DFT results

Sc3SbTe2 in Immm by r2SCAN+rVV10 -> theoretical density 5.62 g/cm³, E_hull (compound itself excluded from the hull) 42 meV/atom, cohesive energy 4.68 eV/atom, electronic density of states at the Fermi level N(EF) 0.62 per eV per atom
Mg-Zr compound Mg3Zr5 in Amm2 by r²SCAN -> theoretical density 4.82 g/cm³, E_hull (compound itself excluded from the hull) 117 meV/atom, cohesive energy 4.09 eV/atom, electronic density of states at the Fermi level N(EF) 1.05 per eV per atom
Fe3Co7 in P4/mmm by r²SCAN -> theoretical density 8.58 g/cm³, E_hull (compound itself excluded from the hull) 1 meV/atom, cohesive energy 4.84 eV/atom, electronic density of states at the Fermi level N(EF) 0.54 per eV per atom
Fe13Ti7O30 (iron titanium oxide) in P1 by r2SCAN+U -> theoretical density 4.90 g/cm³, E_hull (compound itself excluded from the hull) 28 meV/atom
InSiO3 in P-31m by r²SCAN -> theoretical density 4.75 g/cm³, E_hull (compound itself excluded from the hull) 74 meV/atom, cohesive energy 5.49 eV/atom
Sr6HfO8 in Fm-3m by r²SCAN -> theoretical density 5.31 g/cm³, E_hull (compound itself excluded from the hull) 24 meV/atom, cohesive energy 5.83 eV/atom
Ni7Be in Fm-3m by r²SCAN -> theoretical density 8.56 g/cm³, E_hull (compound itself excluded from the hull) 44 meV/atom, cohesive energy 4.62 eV/atom, electronic density of states at the Fermi level N(EF) 0.97 per eV per atom
Cs2Cu2TiSe4 (cesium copper titanium selenide) in P42/mcm by r2SCAN+rVV10 -> theoretical density 5.20 g/cm³, E_hull (compound itself excluded from the hull) -61 meV/atom, cohesive energy 3.99 eV/atom
BaSr2AlO4F in I4/mcm by r²SCAN -> theoretical density 5.26 g/cm³, E_hull (compound itself excluded from the hull) -11 meV/atom, cohesive energy 5.75 eV/atom
Sr3Pd2P3 in P-62m by r²SCAN -> theoretical density 4.84 g/cm³, E_hull (compound itself excluded from the hull) 84 meV/atom, cohesive energy 4.03 eV/atom, electronic density of states at the Fermi level N(EF) 0.56 per eV per atom
Zr2BN in Cmcm by r²SCAN -> theoretical density 6.68 g/cm³, E_hull (compound itself excluded from the hull) 45 meV/atom, cohesive energy 6.96 eV/atom, electronic density of states at the Fermi level N(EF) 0.30 per eV per atom
BaPdS2 (barium palladium sulfide) in Cmcm by r2SCAN+rVV10 -> theoretical density 5.05 g/cm³, E_hull (compound itself excluded from the hull) 15 meV/atom, cohesive energy 4.65 eV/atom
SiTe in Cmc21 by r2SCAN+rVV10 -> theoretical density 4.51 g/cm³, E_hull (compound itself excluded from the hull) 58 meV/atom, cohesive energy 3.68 eV/atom
rubidium chromate (Rb2CrO4) in Pnma by r²SCAN -> theoretical density 3.68 g/cm³, E_hull (compound itself excluded from the hull) -193 meV/atom, cohesive energy 4.48 eV/atom [expt.: density 3.518 g/cm³ (orthorhombic)]
silicon ditelluride (SiTe2) in P-3m1 by vdW-DF-cx -> theoretical density 5.85 g/cm³, E_hull (compound itself excluded from the hull) 44 meV/atom, electronic density of states at the Fermi level N(EF) 0.55 per eV per atom [expt.: SiTe2 (phase not stated): density 4.39 g/cm³]
Sb3AsS6 in Pmc21 by r2SCAN+rVV10 -> theoretical density 4.38 g/cm³, E_hull (compound itself excluded from the hull) 20 meV/atom, cohesive energy 3.25 eV/atom
Sr3CoIrO6 in R-3c by r²SCAN -> theoretical density 6.87 g/cm³, E_hull (compound itself excluded from the hull) 8 meV/atom, cohesive energy 5.31 eV/atom
Na2BaSiS4 in I-42m by r²SCAN -> theoretical density 2.86 g/cm³, E_hull (compound itself excluded from the hull) 13 meV/atom, cohesive energy 4.12 eV/atom
NaBeSb (sodium beryllium antimonide) in P63/mmc by r²SCAN -> theoretical density 3.68 g/cm³, E_hull (compound itself excluded from the hull) 3 meV/atom, cohesive energy 2.78 eV/atom [expt.: density 3.71 g/cm³ (Ni2In type, directly measured density)]
CaZn3O4 (calcium zinc oxide) in Cm by r²SCAN -> theoretical density 4.78 g/cm³, E_hull (compound itself excluded from the hull) 100 meV/atom, cohesive energy 4.16 eV/atom
Ca4CrN4 (calcium chromium nitride) in Pnma by r²SCAN -> theoretical density 3.00 g/cm³, E_hull (compound itself excluded from the hull) 48 meV/atom, cohesive energy 4.49 eV/atom
orthorhombic lanthanum indate in Pnma by r²SCAN -> theoretical density 7.12 g/cm³, E_hull (compound itself excluded from the hull) -31 meV/atom, cohesive energy 5.77 eV/atom
rock-salt calcia in Fm-3m by r2SCAN+rVV10 -> theoretical density 3.42 g/cm³, E_hull (compound itself excluded from the hull) -979 meV/atom, cohesive energy 5.81 eV/atom [expt.: density 3.3 g/cm³ (298 K), cohesive energy 5.5 eV per atom (from formation heats)]
cubic potassium tantalum oxide by r²SCAN -> theoretical density 7.01 g/cm³, E_hull (compound itself excluded from the hull) -86 meV/atom, cohesive energy 6.39 eV/atom [expt.: density 7.012 g/cm³ (cubic perovskite)]